Formula, Symmetry, System, Theory, Remark, Result
amorphous GaZnO_x (Ga/Zn = 2/1), -, "Ga atom (neighbours O at 1.82, 1.88 and 1.94 Å; H at 1.58 Å; nearest metal Zn at 2.88 Å; 1.58 Å from the defect) at interstitial H (charge -1; as H on metal; nearest metals Ga at 1.6 Å, Ga at 1.9 Å, Ga at 2.6 Å, Zn at 2.7 Å and Zn at 3.2 Å)", HSE06 ΔSCF on r²SCAN geometries, "not checked against measurements; a learned potential made the glass; usually not the lowest form at this charge; without the cell's charged background, about 0.2 eV higher per unit of positive charge", Ga 2p core-level shift (CLS) from the mean Ga binding energy in the pristine film 0.19 eV
amorphous In-Ga-Zn oxide (In:Ga:Zn = 3:2:1), -, "Ga atom (neighbours O at 1.86, 1.89, 1.91 and 2.04 Å; H at 1.81 Å; nearest metal In at 3.04 Å; 1.81 Å from the defect) at interstitial H (charge -1; as H on metal; nearest metals Ga at 1.8 Å, In at 2.0 Å, Zn at 2.4 Å, In at 2.5 Å and Ga at 2.8 Å)", HSE06 ΔSCF on r²SCAN geometries, "not checked against measurements; a learned potential made the glass; usually not the lowest form at this charge; includes a lasting rearrangement of the glass; without the cell's charged background, about 0.2 eV higher per unit of positive charge", Ga 2p core-level shift (CLS) from the mean Ga binding energy in the pristine film -0.24 eV
low-density amorphous structure of InGaZnO4 at 5.24 grams per cubic centimetre, -, "Ga atom (neighbours O at 1.83, 1.89 and 1.90 Å; H at 1.61 Å; nearest metal Zn at 3.01 Å; 1.61 Å from the defect) at an O vacancy holding two H (charge 0; as two H on metals; the missing O was bonded to 1 In, 1 Ga and 1 Zn; nearest metals Ga at 1.7 Å, Zn at 1.8 Å, In at 2.7 Å, Zn at 2.8 Å and In at 3.5 Å)", LAK ΔSCF on r²SCAN geometries, not checked against measurements; a learned potential made the glass, Ga 2p core-level shift (CLS) from the mean Ga binding energy in the pristine film 0.04 eV
beta-Ga2O3, C2/m, "interstitial C, charge 0, on the O site with 3 Ga at 1.84 to 1.94 Å, atom: Ga with 1 C at 1.97 Å and 5 O at 1.97 to 2.23 Å, 2.0 Å from the defect", HSE06 ΔSCF on r²SCAN geometries, "such values missed their lab check, which had only other elements", Ga 2p BE shift referenced to the same crystallographic site in the pristine host -0.43 eV; Ga 2p binding energy minus its site-averaged value in the defect-free lattice -0.48 eV
amorphous 1:3:6 indium-gallium-zinc oxide, -, "Ga atom (neighbours O at 1.86, 1.90 and 1.91 Å; H at 1.59 Å; nearest metal Zn at 2.90 Å; 1.59 Å from the defect) at an O vacancy holding two H (charge +2; as one H on metal and a hydroxyl; the missing O was bonded to 1 Ga and 3 Zn; nearest metals Ga at 1.8 Å, Zn at 2.1 Å, Zn at 2.3 Å, Zn at 2.8 Å and Zn at 3.3 Å)", r²SCAN ΔSCF, "not checked against measurements; a learned potential made the glass; the structure isn't a minimum in HSE06; without the cell's charged background, about 0.2 eV higher per unit of positive charge", Ga 2p core-level shift (CLS) from the mean Ga binding energy in the pristine film 0.39 eV
Al2O3 on In0.5Ga0.5As(001) with cation termination, -, Ga atom (bonded to 3 As at 2.39 to 2.42 Å; 3.1 Å from the defect's centre; 6.1 Å into the In0.5Ga0.5As from the interface) at an As vacancy (charge +1; 7.9 Å into the In0.5Ga0.5As from the interface) in a stack, HSE06 ΔSCF, atoms' shifts narrowly missed their lab check; one small model of the interface; the alloy is an ordered stand-in, Ga 2p core-level shift relative to the mean binding energy inside defect-free In0.5Ga0.5As 0.71 eV
amorphous In-Ga-Zn oxide (In:Ga:Zn = 2:2:1), -, "Ga atom (with a share of the trapped electrons; neighbours O at 1.85, 1.87 and 1.91 Å; nearest metal In at 2.69 Å; 5.87 Å from the defect) at interstitial H (charge -1; as a hydroxyl; nearest metals Zn at 2.5 Å, In at 2.6 Å, In at 2.6 Å, Zn at 2.9 Å and Ga at 3.0 Å)", HSE06 ΔSCF on r²SCAN geometries, "not checked against measurements; a learned potential made the glass; metals trap two of the electrons, and in HSE06 such forms are almost never as stable as charge +1; includes a lasting rearrangement of the glass; without the cell's charged background, about 0.2 eV higher per unit of positive charge", Ga 2p core-level shift (CLS) from the mean Ga binding energy in the pristine film -0.83 eV
amorphous 2:1:2 indium-gallium-zinc oxide, -, "Ga atom (with a share of the trapped electrons; neighbours O at 1.87, 1.87 and 1.97 Å; nearest metal Zn at 2.55 Å; 1.53 Å from the defect) at an O vacancy (charge 0; the missing O was bonded to 1 In, 1 Ga and 1 Zn; nearest metals Ga at 1.5 Å, Zn at 1.6 Å, In at 2.2 Å, Zn at 3.3 Å and Zn at 3.4 Å)", LAK ΔSCF on r²SCAN geometries, not checked against measurements; a learned potential made the glass, Ga 2p core-level shift (CLS) from the mean Ga binding energy in the pristine film -0.42 eV
amorphous InGaO_x (In/Ga = 1/5), -, "Ga atom (neighbours O at 1.80, 1.83, 1.85 and 1.86 Å; nearest metal Ga at 2.80 Å; 2.16 Å from the defect) at an O vacancy (charge +2; the missing O was bonded to 4 Ga; nearest metals Ga at 2.2 Å, Ga at 2.2 Å, Ga at 2.5 Å, Ga at 2.7 Å and Ga at 3.5 Å)", HSE06 ΔSCF on r²SCAN geometries, "not checked against measurements; a learned potential made the glass; without the cell's charged background, about 0.2 eV higher per unit of positive charge", Ga 2p core-level shift (CLS) from the mean Ga binding energy in the pristine film 0.08 eV
amorphous 3:1:2 indium-gallium-zinc oxide, -, nearest metal to an H on metal at interstitial H (charge -1), LAK ΔSCF on r²SCAN geometries, "not checked against measurements; a learned potential made the glass; without the cell's charged background, about 0.2 eV higher per unit of positive charge; some sites aren't minima in HSE06; some sites include a lasting rearrangement of the glass; most sites probably have a lower form", "average Ga 2p chemical shift at 4 gallium sites from the mean gallium binding energy in the defect-free film -0.07 eV; min. ΔBE(Ga 2p) (4 Ga sites, vs. mean Ga BE of the defect-free film) -0.32 eV; shift in Ga 2p core-electron binding energy (ΔCEBE) from the Ga average of the film without defects, maximum of 4 gallium sites 0.20 eV; average Zn 2p chemical shift at 10 zinc sites from the mean zinc binding energy in the defect-free film 0.03 eV; min. ΔBE(Zn 2p) (10 Zn sites, vs. mean Zn BE of the defect-free film) -0.37 eV; shift in Zn 2p core-electron binding energy (ΔCEBE) from the Zn average of the film without defects, maximum of 10 zinc sites 0.54 eV"
amorphous 2:1:1 indium-gallium-zinc oxide, -, "Ga atom (with a share of the trapped electrons; neighbours O at 1.84, 1.98 and 2.01 Å; nearest metal Zn at 2.45 Å; 1.68 Å from the defect) at an O vacancy (charge 0; the missing O was bonded to 1 In, 1 Ga and 1 Zn; nearest metals Zn at 1.5 Å, Ga at 1.7 Å, In at 2.1 Å, Ga at 2.9 Å and Zn at 3.5 Å)", r²SCAN ΔSCF, not checked against measurements; a learned potential made the glass, Ga 2p core-level shift (CLS) from the mean Ga binding energy in the pristine film -0.19 eV
amorphous GaZnO_x (Ga/Zn = 1/1), -, "Ga atom (with a share of the trapped electrons; neighbours O at 1.88, 1.90 and 1.94 Å; nearest metal Ga at 2.36 Å; 1.5 Å from the defect) at an O vacancy (charge 0; the missing O was bonded to 3 Ga; nearest metals Ga at 1.5 Å, Ga at 1.7 Å, Ga at 2.7 Å, Zn at 3.1 Å and Zn at 3.2 Å)", r²SCAN ΔSCF, not checked against measurements; a learned potential made the glass, Ga 2p core-level shift (CLS) from the mean Ga binding energy in the pristine film -0.27 eV